Compound, Symmetry, Case, Functional, Remark, γ_surf [J/m²]
InSn2Br5, I4/mcm, (3 1 0) slab, r2SCAN+rVV10, -, 0.25
SiPF7, P1, (0 1 -1) slab, r2SCAN+rVV10, -, 0.10
BiNbO4, P2/c, (0 1 0) slab, r2SCAN, -, 0.55
LuGa3, P63/mmc, (10-10) slab, r2SCAN, -, 1.07
CuAlSi2As4, I-42m, (1 0 2) slab, r2SCAN, -, 0.76
MoReB4, P-6m2, (10-11) slab, r2SCAN, -, 3.45
Rb4Hf4Ge3O16, P1, (100) surface, r2SCAN, may be polar, 0.61
V2CH, R-3m, (0001) slab, r2SCAN, -, 1.98
CdGa4As2Se4, C222, (0 1 0) slab, r2SCAN+rVV10, may be polar, 0.86
Zr2Ru6B, Fm-3m, (1 0 0) slab, PBEsol, -, 2.81
Ni2Cu4Ga6Al3, P4/mmm, "(1 1 1) slab, spin-unpolarized", r2SCAN, -, 1.19
ErTaRu2, Fm-3m, (2 1 0) slab, r2SCAN, -, 2.32
YAgGeTe3, R3m, (01-18) slab, r2SCAN, -, 0.28
Mg2InSbSe2, Imm2, (1 0 1) slab, r2SCAN, -, 0.56
YIn11N12, Pmc21, (1 1 0) slab, r2SCAN+rVV10, -, 1.69
Pb4Sn2Ta2O13, C2221, (1 1 0) slab, r2SCAN, -, 1.06
ZrO(O2), P21/m, (0 0 1) slab, r2SCAN, -, 0.06
Nb4Ga2C, Fd-3m, (2 1 1) slab, r2SCAN, -, 2.30
CsGeH3, R3m, (02-21) slab, r2SCAN+rVV10, -, 0.22
ordered Ge0.0625Si0.9375C, P-42m, (2 2 1) slab, r2SCAN, may be polar, 4.01
CaCoO3, Pnma, (1 0 0) slab, r2SCAN, -, 0.77
PdCdAs, F-43m, (100) surface, r2SCAN, -, 0.73
sulvanite-type Cu3VTe4, -, (1 0 0) slab, r2SCAN+rVV10, may be polar, 0.66
kagome FeSn, P6/mmm, (0001) slab, r2SCAN, -, 1.02
CuTaCOF6, P213, (2 0 1) slab, r2SCAN+U+rVV10, perhaps lowered by a distortion, 0.15
Be13SnTe14, P3m1, (11-21) slab, r2SCAN+rVV10, -, 0.55
K4Pd2PoSe2S, Cm, (10-1) surface, r2SCAN+rVV10, -, 0.45
CaY4ReIr2AlH24, R3m, (10-14) slab, r2SCAN, may be polar, 0.87
Fe3CoSi4, P1, (-1 1 1) slab, r2SCAN, -, 2.12
YGaAl, P63/mmc, (10-14) surface, PBEsol, -, 1.24
Tl5SrTiVS8, P21, "(1 0 1) slab, alt. termination", r2SCAN+rVV10, perhaps lowered by a distortion, 0.30
cubic inverse perovskite Ca3GeO, -, (2 1 1) slab, r2SCAN+rVV10, -, 1.15